Relaxed structures from a DFT study of Sc on Ga's site at the threading edge (a-type) dislocation in GaN (P63mc)

They can include metastable forms and reference structures, such as a clean host or a free molecule. Learned potentials proposed many of the starting structures, and made any amorphous part.

The defect in the dipole's cell (Ga339N340Sc, charge +2), relaxed in r2SCAN:
680
Lattice="27.1054 0 -0.0001 1.511 27.6512 -0.0001 0 0 10.3674" pbc="T T T"
Ga 12.818 1.767 -0.001
Ga 9.425 1.944 -0.001
Ga 5.996 2.111 -0.001
Ga 4.133 4.715 0.009
Ga 7.856 4.73 0.01
Ga 17.971 9.799 -0.001
Ga 21.073 9.766 0
Ga 24.167 9.846 0
Ga 27.196 10.046 0.001
Ga 11.892 10.126 0
Ga 3.004 10.393 0
Ga 8.976 10.43 0
Ga 19.516 12.531 0.003
Ga 22.579 12.556 0.003
Ga 16.491 12.683 0
Ga 25.587 12.763 0
Ga 10.526 13.125 -0.001
Ga 4.445 13.285 0.001
Ga 7.516 13.304 0.001
Ga 21.036 15.24 0.008
Ga 18.045 15.406 0.004
Ga 24.017 15.46 0.003
Ga 15.071 15.654 0.001
Ga 26.977 15.769 0
Ga 12.076 15.86 0
Ga 2.89 15.982 0.001
Ga 9.045 16.02 0.001
Ga 5.966 16.065 0
Ga 19.638 18.065 0.019
Ga 22.416 18.096 0.019
Ga 16.719 18.403 0.01
Ga 25.328 18.479 0.008
Ga 13.693 18.599 0.003
Ga 1.267 18.687 0.002
Ga 10.62 18.747 0.001
Ga 4.373 18.8 0
Ga 7.503 18.819 0
Ga 18.798 21.1 0.003
Ga 23.24 21.157 0.015
Ga 15.554 21.283 0.004
Ga 26.508 21.34 0
Ga 21.118 23.733 0.005
Ga 17.477 23.912 0.005
Ga 24.578 23.931 0.005
Ga 14.126 24.077 0.002
Ga 27.962 24.107 -0.001
Ga 19.349 26.488 0.002
Ga 15.933 26.666 0.002
Ga 26.154 26.676 0
Ga 2.45 26.846 -0.001
Ga 12.549 26.838 0
N 5.206 7.798 1.934
N 6.784 7.807 1.934
N 17.974 9.809 1.944
N 21.077 9.774 1.943
N 14.902 9.948 1.945
N 24.172 9.857 1.943
N 11.872 10.139 1.945
N 27.214 10.056 1.943
N 3.035 10.38 1.925
N 8.94 10.418 1.926
N 5.987 10.654 1.911
N 19.524 12.554 1.937
N 22.572 12.578 1.936
N 16.5 12.697 1.941
N 25.578 12.778 1.939
N 13.504 12.907 1.943
N 1.433 13.071 1.936
N 10.53 13.133 1.937
N 4.435 13.298 1.931
N 7.524 13.317 1.931
N 21.035 15.287 1.926
N 18.044 15.42 1.935
N 24.014 15.479 1.934
N 15.076 15.67 1.943
N 26.967 15.786 1.94
N 12.084 15.875 1.942
N 2.88 15.993 1.938
N 9.055 16.032 1.939
N 5.966 16.071 1.939
N 19.572 18.096 1.923
N 22.475 18.144 1.923
N 16.675 18.41 1.944
N 25.357 18.501 1.942
N 13.676 18.613 1.945
N 1.279 18.697 1.942
N 4.378 18.803 1.943
N 7.505 18.821 1.944
N 10.617 18.755 1.944
N 18.525 21.066 1.918
N 23.461 21.179 1.938
N 26.578 21.343 1.949
N 2.676 21.484 1.95
N 19.524 1.527 1.963
N 16.195 1.579 1.965
N 22.872 1.588 1.962
N 12.814 1.747 1.964
N 26.26 1.733 1.962
N 2.565 1.913 1.966
N 9.42 1.924 1.967
N 5.996 2.088 1.975
N 17.882 4.274 1.957
N 21.166 4.263 1.957
N 24.48 4.341 1.959
N 14.586 4.365 1.96
N 0.738 4.499 1.964
N 11.239 4.534 1.965
N 4.172 4.708 1.978
N 7.815 4.725 1.979
N 19.523 7.005 1.951
N 22.737 7.029 1.951
N 16.319 7.069 1.952
N 25.963 7.147 1.952
N 13.114 7.207 1.954
N 2.103 7.364 1.95
N 9.881 7.41 1.951
N 15.47 21.29 1.953
N 12.304 21.444 1.951
N 9.108 21.536 1.951
N 5.895 21.551 1.95
N 21.216 23.698 1.959
N 17.415 23.901 1.956
N 24.607 23.914 1.966
N 14.106 24.062 1.961
N 27.971 24.086 1.958
N 4.202 24.225 1.958
N 10.798 24.211 1.959
N 7.504 24.269 1.958
N 19.36 26.433 1.975
N 22.752 26.494 1.968
N 15.928 26.647 1.966
N 26.159 26.649 1.963
N 2.45 26.819 1.962
N 12.548 26.816 1.963
N 5.833 26.969 1.965
N 9.178 26.968 1.966
Ga 19.885 19.912 2.515
Ga 22.13 19.972 2.51
Sc 19.221 22.934 2.502
Ga 17.854 0.662 2.589
Ga 21.209 0.695 2.592
Ga 14.468 0.831 2.594
Ga 24.596 0.834 2.592
Ga 0.893 1.002 2.593
Ga 11.084 1.001 2.594
Ga 4.309 1.167 2.592
Ga 7.681 1.168 2.592
Ga 16.22 3.431 2.59
Ga 19.52 3.378 2.59
Ga 22.837 3.431 2.59
Ga 12.883 3.585 2.593
Ga 26.188 3.568 2.593
Ga 2.481 3.744 2.601
Ga 9.503 3.759 2.601
Ga 5.996 3.957 2.607
Ga 17.908 6.117 2.59
Ga 21.135 6.104 2.59
Ga 14.686 6.21 2.59
Ga 24.376 6.178 2.59
Ga 0.527 6.33 2.593
Ga 11.452 6.37 2.593
Ga 3.797 6.512 2.606
Ga 8.195 6.532 2.607
Ga 19.518 8.842 2.592
Ga 16.399 8.909 2.593
Ga 22.65 8.864 2.593
Ga 25.757 8.981 2.595
Ga 13.322 9.051 2.595
Ga 1.696 9.19 2.601
Ga 10.292 9.244 2.601
Ga 4.604 9.574 2.608
Ga 7.382 9.59 2.607
Ga 17.975 11.639 2.593
Ga 21.056 11.6 2.593
Ga 24.131 11.686 2.593
Ga 14.941 11.79 2.593
Ga 27.148 11.899 2.592
Ga 11.943 11.992 2.592
Ga 3.002 12.208 2.595
Ga 8.972 12.248 2.595
Ga 5.985 12.421 2.599
Ga 19.507 14.365 2.593
Ga 22.574 14.389 2.593
Ga 16.491 14.526 2.592
Ga 25.579 14.608 2.59
Ga 13.515 14.754 2.591
Ga 1.434 14.903 2.591
Ga 10.525 14.969 2.591
Ga 4.442 15.107 2.594
Ga 7.504 15.127 2.594
Ga 21.037 17.075 2.583
Ga 18.044 17.232 2.592
Ga 24.01 17.294 2.59
Ga 15.11 17.511 2.593
Ga 26.935 17.621 2.592
Ga 12.104 17.713 2.591
Ga 2.858 17.817 2.592
Ga 5.948 17.895 2.591
Ga 9.046 17.857 2.591
Ga 16.937 20.226 2.595
Ga 25.083 20.317 2.59
Ga 13.837 20.445 2.587
Ga 1.119 20.52 2.586
Ga 4.306 20.63 2.587
Ga 10.681 20.585 2.587
Ga 7.499 20.651 2.588
Ga 22.969 22.972 2.587
Ga 15.72 23.121 2.586
Ga 26.344 23.165 2.586
Ga 2.571 23.314 2.586
Ga 12.414 23.277 2.588
Ga 5.865 23.384 2.588
Ga 9.138 23.37 2.588
Ga 21.096 25.575 2.589
Ga 17.572 25.723 2.594
Ga 24.499 25.748 2.59
Ga 14.195 25.896 2.591
Ga 27.897 25.918 2.59
Ga 4.172 26.063 2.589
Ga 7.506 26.109 2.589
Ga 10.833 26.05 2.59
N 17.911 6.122 4.543
N 21.13 6.112 4.543
N 14.706 6.211 4.543
N 24.354 6.183 4.542
N 0.455 6.325 4.542
N 11.527 6.361 4.543
N 3.57 6.493 4.528
N 8.427 6.511 4.529
N 19.515 8.838 4.536
N 16.4 8.9 4.536
N 22.645 8.86 4.536
N 13.336 9.036 4.536
N 25.745 8.969 4.535
N 1.665 9.168 4.535
N 10.326 9.218 4.536
N 4.539 9.539 4.51
N 7.449 9.554 4.511
N 17.965 11.624 4.532
N 21.055 11.589 4.531
N 24.141 11.671 4.531
N 14.933 11.775 4.534
N 27.158 11.882 4.533
N 11.936 11.971 4.536
N 3.002 12.194 4.525
N 8.974 12.233 4.526
N 5.986 12.375 4.516
N 19.497 14.341 4.524
N 22.587 14.365 4.523
N 16.488 14.519 4.531
N 25.587 14.598 4.529
N 13.511 14.739 4.536
N 1.44 14.891 4.53
N 10.517 14.954 4.532
N 4.448 15.086 4.527
N 7.496 15.105 4.528
N 21.036 17.006 4.5
N 18.079 17.236 4.523
N 23.985 17.29 4.521
N 15.142 17.509 4.539
N 26.914 17.613 4.535
N 12.114 17.703 4.538
N 2.85 17.808 4.534
N 9.044 17.847 4.535
N 5.944 17.886 4.534
N 24.927 20.308 4.55
N 13.898 20.444 4.547
N 28.174 20.522 4.545
N 4.29 20.634 4.543
N 10.698 20.586 4.544
N 7.498 20.654 4.543
N 5.862 23.4 4.549
N 9.142 23.384 4.549
N 17.849 0.692 4.556
N 21.204 0.704 4.559
N 14.471 0.848 4.557
N 24.593 0.857 4.555
N 0.893 1.033 4.557
N 11.083 1.027 4.558
N 4.315 1.204 4.562
N 7.675 1.203 4.563
N 16.218 3.449 4.551
N 19.521 3.394 4.551
N 22.834 3.446 4.551
N 12.887 3.6 4.553
N 26.183 3.588 4.552
N 2.476 3.768 4.563
N 9.509 3.779 4.564
N 5.996 4.026 4.58
N 20.237 19.851 4.565
N 21.804 19.872 4.556
N 17.129 20.243 4.559
N 19.212 22.934 4.609
N 22.879 22.962 4.569
N 15.775 23.125 4.561
N 26.308 23.173 4.554
N 2.558 23.33 4.55
N 12.433 23.289 4.553
N 21.046 25.581 4.569
N 17.602 25.734 4.564
N 24.479 25.76 4.557
N 14.204 25.916 4.556
N 27.89 25.942 4.554
N 4.173 26.091 4.555
N 7.506 26.132 4.554
N 10.832 26.075 4.556
Ga 4.88 7.72 5.098
Ga 7.114 7.734 5.099
Ga 16.19 1.608 5.182
Ga 19.524 1.553 5.181
Ga 22.868 1.609 5.182
Ga 12.819 1.765 5.184
Ga 26.254 1.757 5.183
Ga 2.559 1.932 5.184
Ga 9.426 1.94 5.184
Ga 5.996 2.112 5.183
Ga 17.883 4.288 5.18
Ga 21.164 4.279 5.18
Ga 14.593 4.379 5.179
Ga 24.469 4.355 5.179
Ga 0.713 4.507 5.178
Ga 11.264 4.538 5.178
Ga 4.125 4.726 5.188
Ga 7.865 4.741 5.189
Ga 19.522 7.008 5.18
Ga 22.72 7.032 5.179
Ga 16.333 7.069 5.179
Ga 25.912 7.146 5.179
Ga 13.166 7.204 5.178
Ga 1.946 7.353 5.185
Ga 10.042 7.397 5.185
Ga 17.971 9.799 5.183
Ga 21.073 9.766 5.183
Ga 24.164 9.847 5.184
Ga 14.909 9.937 5.182
Ga 27.192 10.047 5.184
Ga 11.896 10.127 5.184
Ga 3.006 10.382 5.182
Ga 8.972 10.42 5.182
Ga 5.989 10.586 5.172
Ga 19.515 12.531 5.185
Ga 22.578 12.556 5.185
Ga 16.492 12.684 5.183
Ga 25.585 12.765 5.182
Ga 13.498 12.891 5.183
Ga 1.439 13.063 5.182
Ga 10.526 13.125 5.183
Ga 4.447 13.275 5.183
Ga 7.514 13.294 5.184
Ga 21.035 15.242 5.183
Ga 18.047 15.408 5.183
Ga 24.015 15.462 5.182
Ga 15.073 15.656 5.184
Ga 26.976 15.77 5.183
Ga 12.076 15.86 5.184
Ga 2.89 15.979 5.184
Ga 9.045 16.018 5.184
Ga 5.966 16.062 5.184
Ga 19.641 18.081 5.172
Ga 22.411 18.111 5.17
Ga 16.723 18.408 5.189
Ga 25.325 18.481 5.187
Ga 13.694 18.601 5.186
Ga 1.267 18.687 5.185
Ga 10.62 18.746 5.185
Ga 4.373 18.799 5.184
Ga 7.503 18.817 5.184
Ga 18.845 21.115 5.196
Ga 23.207 21.143 5.175
Ga 15.563 21.286 5.177
Ga 26.502 21.34 5.176
Ga 12.332 21.445 5.182
Ga 2.654 21.491 5.181
Ga 9.114 21.541 5.182
Ga 5.89 21.558 5.181
Ga 21.044 23.707 5.203
Ga 17.522 23.892 5.198
Ga 24.562 23.923 5.186
Ga 14.135 24.076 5.184
Ga 27.958 24.106 5.182
Ga 4.2 24.243 5.181
Ga 10.803 24.225 5.182
Ga 7.505 24.283 5.182
Ga 19.349 26.491 5.179
Ga 22.734 26.504 5.184
Ga 15.936 26.66 5.186
Ga 26.151 26.672 5.184
Ga 2.449 26.844 5.183
Ga 12.551 26.836 5.184
Ga 5.837 26.99 5.182
Ga 9.175 26.987 5.182
N 19.523 1.528 7.146
N 16.194 1.582 7.148
N 22.865 1.577 7.147
N 12.817 1.742 7.148
N 26.256 1.728 7.147
N 17.882 4.274 7.142
N 21.167 4.262 7.141
N 24.478 4.336 7.143
N 14.585 4.366 7.144
N 0.736 4.496 7.147
N 11.24 4.531 7.148
N 19.524 7.004 7.135
N 22.736 7.027 7.135
N 16.319 7.068 7.136
N 25.962 7.144 7.138
N 13.115 7.207 7.139
N 2.103 7.361 7.144
N 9.881 7.407 7.145
N 17.974 9.808 7.128
N 21.077 9.772 7.127
N 14.902 9.949 7.13
N 24.173 9.855 7.127
N 11.873 10.14 7.13
N 27.213 10.055 7.127
N 3.035 10.38 7.112
N 8.94 10.419 7.113
N 5.987 10.657 7.089
N 19.523 12.548 7.12
N 22.572 12.572 7.119
N 16.501 12.699 7.124
N 25.578 12.778 7.122
N 13.506 12.911 7.127
N 1.431 13.072 7.121
N 10.531 13.135 7.122
N 4.434 13.3 7.114
N 7.525 13.319 7.114
N 21.034 15.269 7.105
N 18.049 15.421 7.117
N 24.011 15.474 7.116
N 15.083 15.679 7.128
N 26.964 15.787 7.124
N 12.087 15.878 7.126
N 2.879 15.995 7.122
N 9.056 16.033 7.123
N 5.966 16.073 7.122
N 19.589 18.081 7.098
N 22.457 18.112 7.096
N 16.701 18.431 7.128
N 25.345 18.5 7.125
N 13.686 18.617 7.128
N 1.273 18.698 7.125
N 4.376 18.803 7.127
N 7.507 18.822 7.127
N 10.622 18.756 7.128
N 18.65 21.138 7.146
N 23.4 21.162 7.121
N 15.499 21.296 7.13
N 26.563 21.345 7.129
N 12.317 21.444 7.135
N 2.671 21.484 7.133
N 9.112 21.536 7.135
N 5.895 21.551 7.134
N 14.133 24.059 7.145
N 27.96 24.083 7.143
N 4.199 24.224 7.142
N 10.806 24.209 7.143
N 7.506 24.268 7.142
N 15.94 26.631 7.15
N 26.148 26.638 7.147
N 2.447 26.816 7.146
N 12.553 26.812 7.148
N 5.833 26.968 7.149
N 9.18 26.967 7.15
N 2.565 1.912 7.151
N 9.421 1.924 7.152
N 5.996 2.087 7.16
N 4.172 4.71 7.16
N 7.816 4.726 7.161
N 5.213 7.799 7.15
N 6.777 7.809 7.151
N 21.042 23.637 7.185
N 17.518 23.871 7.171
N 24.563 23.896 7.15
N 19.354 26.455 7.152
N 22.725 26.464 7.153
Ga 17.853 0.671 7.775
Ga 21.2 0.679 7.772
Ga 14.473 0.823 7.775
Ga 24.591 0.827 7.774
Ga 0.892 1.001 7.776
Ga 11.085 1 7.777
Ga 4.309 1.167 7.775
Ga 7.681 1.167 7.775
Ga 16.219 3.432 7.774
Ga 19.522 3.378 7.774
Ga 22.834 3.425 7.773
Ga 12.883 3.582 7.775
Ga 26.188 3.565 7.775
Ga 2.484 3.748 7.779
Ga 9.501 3.763 7.779
Ga 5.996 3.958 7.781
Ga 17.907 6.117 7.774
Ga 21.135 6.103 7.774
Ga 14.685 6.209 7.774
Ga 24.376 6.175 7.773
Ga 0.53 6.328 7.77
Ga 11.449 6.369 7.77
Ga 3.824 6.527 7.772
Ga 8.169 6.547 7.773
Ga 19.518 8.841 7.776
Ga 16.399 8.908 7.777
Ga 22.65 8.863 7.776
Ga 25.758 8.979 7.778
Ga 13.322 9.051 7.777
Ga 1.698 9.188 7.779
Ga 10.291 9.243 7.779
Ga 4.609 9.559 7.761
Ga 7.377 9.575 7.761
Ga 17.974 11.636 7.777
Ga 21.055 11.596 7.777
Ga 24.132 11.683 7.777
Ga 14.941 11.791 7.776
Ga 27.149 11.899 7.775
Ga 11.944 11.994 7.775
Ga 3.003 12.207 7.773
Ga 8.971 12.247 7.773
Ga 5.985 12.421 7.772
Ga 19.505 14.355 7.778
Ga 22.576 14.379 7.777
Ga 16.493 14.527 7.775
Ga 25.579 14.606 7.774
Ga 13.52 14.759 7.774
Ga 1.433 14.904 7.774
Ga 10.527 14.97 7.774
Ga 4.442 15.108 7.776
Ga 7.504 15.128 7.776
Ga 21.034 17.037 7.776
Ga 18.042 17.224 7.778
Ga 24.016 17.278 7.776
Ga 15.123 17.523 7.776
Ga 26.932 17.622 7.775
Ga 12.111 17.716 7.774
Ga 2.855 17.819 7.775
Ga 5.948 17.896 7.774
Ga 9.049 17.858 7.774
Ga 19.822 19.832 7.768
Ga 22.226 19.866 7.765
Ga 16.966 20.255 7.77
Ga 25.083 20.318 7.77
Ga 13.853 20.449 7.769
Ga 28.218 20.521 7.769
Ga 4.304 20.631 7.77
Ga 10.688 20.587 7.771
Ga 7.501 20.651 7.771
Ga 19.17 22.932 7.81
Ga 22.916 22.953 7.775
Ga 15.751 23.119 7.77
Ga 26.328 23.165 7.769
Ga 2.566 23.314 7.77
Ga 12.427 23.277 7.77
Ga 5.865 23.384 7.771
Ga 9.142 23.37 7.771
Ga 21.041 25.561 7.771
Ga 17.599 25.72 7.774
Ga 24.483 25.737 7.772
Ga 14.203 25.894 7.775
Ga 27.893 25.916 7.773
Ga 10.835 26.049 7.774
Ga 4.171 26.062 7.773
Ga 7.506 26.109 7.773
N 17.85 0.691 9.744
N 21.206 0.709 9.738
N 14.469 0.851 9.739
N 24.594 0.86 9.737
N 0.894 1.036 9.74
N 11.082 1.03 9.741
N 4.316 1.206 9.746
N 7.675 1.204 9.746
N 16.217 3.449 9.735
N 19.521 3.395 9.735
N 22.835 3.449 9.734
N 12.884 3.602 9.736
N 26.186 3.59 9.735
N 2.482 3.776 9.745
N 9.503 3.787 9.746
N 17.91 6.123 9.727
N 21.131 6.112 9.727
N 14.702 6.212 9.727
N 24.359 6.184 9.726
N 0.467 6.323 9.723
N 11.514 6.359 9.723
N 3.629 6.502 9.717
N 8.366 6.52 9.718
N 19.515 8.838 9.72
N 16.398 8.9 9.72
N 22.647 8.86 9.72
N 13.331 9.035 9.72
N 25.75 8.968 9.718
N 1.677 9.167 9.718
N 10.315 9.218 9.719
N 4.561 9.558 9.687
N 7.429 9.575 9.688
N 17.965 11.624 9.716
N 21.056 11.589 9.715
N 24.142 11.671 9.715
N 14.932 11.774 9.718
N 27.161 11.881 9.716
N 11.933 11.97 9.719
N 3.008 12.195 9.706
N 8.969 12.234 9.707
N 5.986 12.393 9.694
N 19.497 14.342 9.708
N 22.587 14.366 9.708
N 16.488 14.518 9.714
N 25.588 14.597 9.712
N 13.51 14.738 9.718
N 1.442 14.89 9.713
N 10.516 14.954 9.715
N 4.448 15.091 9.71
N 7.496 15.11 9.71
N 21.038 17.008 9.689
N 18.08 17.237 9.704
N 23.985 17.29 9.702
N 15.141 17.508 9.72
N 26.915 17.612 9.717
N 12.114 17.702 9.721
N 2.85 17.809 9.717
N 9.045 17.848 9.718
N 5.944 17.888 9.718
N 20.235 19.848 9.712
N 21.815 19.873 9.712
N 17.116 20.238 9.719
N 24.929 20.306 9.724
N 13.897 20.443 9.729
N 28.174 20.522 9.727
N 4.29 20.635 9.726
N 10.698 20.586 9.727
N 7.498 20.655 9.726
N 22.896 22.959 9.737
N 15.763 23.119 9.735
N 26.311 23.172 9.735
N 2.559 23.331 9.733
N 12.43 23.289 9.734
N 5.862 23.4 9.732
N 9.141 23.384 9.732
N 21.05 25.593 9.743
N 17.601 25.744 9.741
N 24.482 25.763 9.739
N 14.204 25.918 9.74
N 27.891 25.944 9.737
N 4.173 26.092 9.738
N 7.506 26.133 9.738
N 10.831 26.076 9.739
N 5.996 4.028 9.761
N 19.213 22.938 9.81
Ga 16.19 1.608 10.366
Ga 19.524 1.554 10.365
Ga 22.869 1.612 10.365
Ga 26.255 1.758 10.366
Ga 2.561 1.935 10.366
Ga 17.882 4.289 10.363
Ga 21.164 4.28 10.363
Ga 14.593 4.379 10.363
Ga 24.47 4.356 10.363
Ga 0.715 4.505 10.364
Ga 11.262 4.536 10.364
Ga 19.522 7.008 10.363
Ga 22.722 7.033 10.363
Ga 16.331 7.069 10.363
Ga 25.917 7.146 10.362
Ga 13.162 7.204 10.361
Ga 1.946 7.351 10.364
Ga 10.043 7.396 10.364
Ga 4.797 7.806 10.354
Ga 7.196 7.822 10.356
Ga 14.906 9.937 10.366
Ga 5.989 10.626 10.366
Ga 13.496 12.889 10.366
Ga 1.44 13.063 10.366
Ga 12.33 21.445 10.366
Ga 2.655 21.491 10.365
Ga 9.113 21.541 10.365
Ga 5.89 21.559 10.365
Ga 4.201 24.244 10.365
Ga 10.801 24.226 10.366
Ga 7.505 24.283 10.365
Ga 22.74 26.514 10.365
Ga 5.837 26.991 10.366
Ga 9.175 26.988 10.366
